Computed values

According to DFT-HSE06, the vacancy–F complex (V_Si–F_i) in diamond cubic Si in Fd-3m (charge 0, spin 1/2, about Cs symmetry, nucleus: Si with 4 Si at 2.34 to 2.37 Å, 6.06 Å from the atom with the most spin, mean of 2 alike) (remark: the isotropic part lacks core polarization) has a weakest principal silicon-29 hyperfine coupling of -11.6 MHz, an intermediate-magnitude principal value of the ²⁹Si hyperfine tensor of -11.7 MHz and a ²⁹Si HF tensor principal value Aii (largest in magnitude) of -18.1 MHz. According to DFT-HSE06, the As–vacancy complex (AsSi–VSi) in 4H-SiC (4H polytype, charge -2, spin 1/2, on the quasi-cubic site of Si and the quasi-cubic site of Si, about C1 symmetry, nucleus: Si with 4 C at 1.84 to 1.90 Å, 1.84 Å from the atom with the most spin) (remark: the isotropic part lacks core polarization) has a weakest principal silicon-29 hyperfine coupling of 29.5 MHz, an intermediate-magnitude principal value of the ²⁹Si hyperfine tensor of 31.3 MHz and a ²⁹Si HF tensor principal value Aii (largest in magnitude) of 33.6 MHz. At the DFT-HSE06 level, the Mg–O complex (MgSi–ON) in beta-Si3N4 (charge 0, spin 1/2, on the N site with 3 Si at a mean 1.74 Å, about C1 symmetry, nucleus: Si with 4 N at 1.72 to 1.74 Å, 1.74 Å from the atom with the most spin, the higher in isotropic coupling's size of 2 such) (remark: the isotropic part lacks core polarization) shows a weakest principal silicon-29 hyperfine coupling of 28.2 MHz, an intermediate-magnitude principal value of the ²⁹Si hyperfine tensor of 28.5 MHz and a ²⁹Si HF tensor principal value Aii (largest in magnitude) of 29.1 MHz.